LDA (VWN) predicts that CuAu3Sn4Sb4 (space group P-43m) (remark: doubtful: it includes the strain energy of another functional's geometry) has a ΔE_mix vs. F-43m AuSnSb and F-43m CuSnSb of 7.946 meV/atom.